Simulation summary

| crystal | symmetry | system | functional | remark | result |
|---|---|---|---|---|---|
| La2Zn5Sn3 | P-4m2 | - | hybrid DFT (HSE06) | - | density of states within about 0.2 eV of the Fermi level 0.195 states/eV per atom |
| C15 LaOs2 | - | - | PBEsol+SOC | - | density of states within about 0.2 eV of the Fermi level 1.114 states/eV per atom |
| Hf4InGaC2 | R-3m | - | vdW-DF3-opt2 | - | density of states within about 0.2 eV of the Fermi level 0.269 states/eV per atom |
| Y4HfPt5 | P4/mmm | - | DFT (r2SCAN) | - | density of states within about 0.2 eV of the Fermi level 0.579 states/eV per atom |
| Mg3La4Ge | P4/mmm | +1.5% biaxial strain in the (110) plane | MS-B86bl | - | density of states within about 0.2 eV of the Fermi level 0.971 states/eV per atom |
| Ru3Pt2Ni | C2/m | - | OFR2 | - | density of states within about 0.2 eV of the Fermi level 1.240 states/eV per atom |
| PtNi2In4 | R-3m | +3% uniaxial strain along [0001] | AM05 | - | density of states within about 0.2 eV of the Fermi level 0.533 states/eV per atom |
| ZnPbSi4N2 | P-6m2 | - | hybrid DFT (HSE06) | - | density of states within about 0.2 eV of the Fermi level 0.314 states/eV per atom |
| full-Heusler ZrCo2Ga | Fm-3m | -2% biaxial strain in the (001) plane | DFT (PBEsol) | - | density of states within about 0.2 eV of the Fermi level 0.611 states/eV per atom; mean Fermi velocity 2.591 10⁵ m/s; spin polarisation near the Fermi level 39.49 %; largest spin moment on one atom 0.504 μB; magnetocrystalline anisotropy (positive for an easy axis) -0.002 meV/atom; magnetocrystalline anisotropy per volume (positive for an easy axis) -0.021 MJ/m³ |
| CuSiS2Se | C2/m | - | OFR2 | - | density of states within about 0.2 eV of the Fermi level 0.601 states/eV per atom |
| UCo2 | Fd-3m | - | DFT (PBEsol) | - | density of states within about 0.2 eV of the Fermi level 1.508 states/eV per atom; spin polarisation near the Fermi level 24.76 %; largest spin moment on one atom 0.764 μB |
| Cu2Te | Cmcm | +2% biaxial strain in the (010) plane, other dimensions held | DFT-LDA | - | density of states within about 0.2 eV of the Fermi level 0.423 states/eV per atom |
| Cd3HgS4 | Pm-3m | - | DFT (r2SCAN) | - | density of states within about 0.2 eV of the Fermi level 0.111 states/eV per atom |
| ordered SrSn0.75Si0.25 | Pmm2 | - | DFT (r2SCAN) | - | density of states within about 0.2 eV of the Fermi level 0.357 states/eV per atom |
| TaCoGa2 | Cmcm | - | DFT (PBEsol) | - | density of states within about 0.2 eV of the Fermi level 0.497 states/eV per atom; shear modulus (Hill average) 68.34 GPa; Young's modulus (Hill average) 182.9 GPa; Poisson's ratio (Hill average) 0.338; longitudinal speed of sound in a polycrystal 4.961 km/s; transverse speed of sound in a polycrystal 2.454 km/s |
| HfVS3Te | P3m1 | -3% biaxial strain in the (0001) plane | r2SCAN-L | - | density of states within about 0.2 eV of the Fermi level 0.488 states/eV per atom; spin polarisation near the Fermi level 71.96 %; largest spin moment on one atom 1.360 μB |
| Mo4Ir2PtAg | Pmm2 | +2.25% biaxial strain in the (001) plane, other dimensions held | optB88-vdW | - | density of states within about 0.2 eV of the Fermi level 0.627 states/eV per atom |
| RuIrNi2Al4 | Pmm2 | +2.25% biaxial strain in the (001) plane | TPSS | doubtful: the k-mesh, or the interpolation on it, may be too coarse | density of states within about 0.2 eV of the Fermi level 0.425 states/eV per atom |
| TiTaNiAl5 | P2 | - | HSE03 | - | density of states within about 0.2 eV of the Fermi level 0.490 states/eV per atom |
| Ru9Pt | P-6m2 | +1.8% shear strain between [1-100] and [11-20] | DFT (PBEsol) | - | density of states within about 0.2 eV of the Fermi level 0.852 states/eV per atom; energy relative to the unstrained cell 2.603 meV/atom; shear stress 3.454 GPa |
| ordered ScSn0.75Ge0.25 | Pmm2 | on the lattice of Sc4Ga3Ge | DFT (r2SCAN) | - | density of states within about 0.2 eV of the Fermi level 0.469 states/eV per atom |
| RuCoNiCu2Al5 | Amm2 | -3.6% uniaxial strain along [001] | hybrid DFT (HSE06) | - | density of states within about 0.2 eV of the Fermi level 0.198 states/eV per atom; spin polarisation near the Fermi level 14.39 %; largest spin moment on one atom 1.341 μB |
| Sc3Ni2Ag | P4/mmm | - | DFT (PBEsol) | - | density of states within about 0.2 eV of the Fermi level 0.717 states/eV per atom; shear modulus (Hill average) 41.85 GPa; Young's modulus (Hill average) 111.2 GPa; elastic constant C11 157.1 GPa; elastic constant C12 85.35 GPa; elastic constant C13 82.56 GPa |
| Sr2RuPd3Ga4 | P-4m2 | - | DFT (r2SCAN) | - | density of states within about 0.2 eV of the Fermi level 0.418 states/eV per atom |
| PtNi3Cu3Al | R3m | - | DFT (r2SCAN) | - | density of states within about 0.2 eV of the Fermi level 0.551 states/eV per atom |
| ordered InP0.4Sb0.6 | Immm | +2.25% shear strain between [100] and [001] | DFT (PBEsol) | - | density of states within about 0.2 eV of the Fermi level 0.512 states/eV per atom; energy relative to the unstrained cell 1.423 meV/atom; shear stress 0.800 GPa |
| CdAu2Ga | P63/mmc | - | WC | - | density of states within about 0.2 eV of the Fermi level 0.202 states/eV per atom |
| Zr4RuSi4 | C2/m | - | vdW-DF2 | - | density of states within about 0.2 eV of the Fermi level 0.503 states/eV per atom |
| Lu3InC | Pm-3m | +0.8% biaxial strain in the (110) plane | DFT (r2SCAN) | - | density of states within about 0.2 eV of the Fermi level 0.096 states/eV per atom; energy relative to the unstrained cell 1.563 meV/atom; mean in-plane stress, positive in tension 1.796 GPa |
| MoSi2-type Ti2Pd | - | +2.25% shear strain between [100] and [001] | DFT-LDA | - | density of states within about 0.2 eV of the Fermi level 0.665 states/eV per atom; mean Fermi velocity 3.998 10⁵ m/s |
| Zr3AlN | Cmcm | -1.5% uniaxial strain along [001] | DFT (PBEsol) | - | density of states within about 0.2 eV of the Fermi level 0.631 states/eV per atom; energy relative to the unstrained cell 2.607 meV/atom; uniaxial stress, positive in tension -3.285 GPa |
| Mo2Cr3C2 | C2/m | +2.4% uniaxial strain along [100] | DFT (PBEsol) | doubtful: the average over energy may be far from the value at the Fermi level itself, and can even change the other way | density of states within about 0.2 eV of the Fermi level 0.651 states/eV per atom |